Calculated properties

r²SCAN on r²SCAN+rVV10 geometries gives an O atom (in C2H5O2; bonded to C, and to Si of the surface) of reacted acetic acid (turned into C2H5O2 (with H from the slab, on Si)) on Si0.5Ge0.5(100)-(2×1), with one H on each dimer atom (coverage 0.82 per nm²) (remark: one random arrangement of the alloy; other products may be lower) an atoms-in-molecules (AIM) charge on O in the ground state of -1.40 e, a Bader charge of O with the core hole (hole charge included) of -0.81 e and a number of electrons gained by the adsorbate on core-hole formation from Bader analysis, which overestimates the charge transfer of 0.21.
r2SCAN gives the O self-interstitial next to W at the Hf position in HZO (HfZrO4) in Pc (polar orthorhombic phase, Hf and Zr in alternate (001) planes, charge +2, on the O site with 2 Zr at 2.04 to 2.16 Å and 1 Hf at 2.13 Å) an O Bader charge (one atom, 0.9 Å from the defect center) of -0.65 e, an O Bader charge (one atom, 1.5 Å from the defect center) of -0.68 e, an O Bader charge (one atom, 1.8 Å from the defect center) of -1.29 e, an O Bader charge (one atom, 1.9 Å from the defect center) of -1.23 e, a q_Bader(O) for one atom 2.5 Å from the defect center (lower of 2 distinct values at this distance) of -1.24 e and an O QTAIM charge (single atom, 2.5 Å from the defect centre, higher-valued of 2 site types there) of -1.13 e.
r²SCAN on r²SCAN+rVV10 geometries gives a surface O atom (bonded to H and Si; donating an H bond to O; 1.9 Å below the adsorbate-free surface's top heavy atom) beside reacted iPrOH (split into C3H7O (on Si) and H (on O)) on dehydrated amorphous SiO2 with strained, exposed Si sites and 1.4 free OH/nm² (coverage 0.69 per nm²) (remark: one small patch, and a learned potential made the glass; the surface is metastable, as it has a lower form; other products may be lower) an atoms-in-molecules (AIM) charge on O in the ground state of -1.50 e and a Bader charge of O with the core hole (hole charge included) of -0.86 e.
r²SCAN on r²SCAN+rVV10 geometries predicts that a surface O atom (bonded to 2 Ti, and to Hf of the adsorbate; level with the adsorbate-free surface's top heavy atom; one of 2 alike) beside the adsorbed product of the step Hf(NMe2)4 → Hf(NMe2)3* + NMe2* on bare TiO2 rutile (110) surface (coverage 0.87 per nm²) (remark: the product may have lower forms) has an atoms-in-molecules (AIM) charge on O in the ground state of -1.21 e and a Bader charge of O with the core hole (hole charge included) of -0.78 e.